Computed values

Task: estimate the DFT-PBEsol result for Cd1 Te2 Zn1 (P3m1).
Answer: bulk modulus B_0 45 GPa